DFT results

[DFT (PBEsol)] AlGa3N2As2 (P3m1): volume = 16.3 Å^3/atom
[PET-OMat-S (machine-learned potential)] TaCr2TiC2 (P63/mmc): volume = 11.5 Å^3/atom